DFT results

Within rev-vdW-DF2, corundum (alumina) is found to have an energy difference E(Pna21) − E(this phase) of 0.022 eV atom⁻¹ and an energy difference E(C2/m) − E(this phase) of 0.020 eV atom⁻¹.